GGA-PBE run on La3ThN4 [#221] finished: formation enthalpy = -1.4 eV atom⁻¹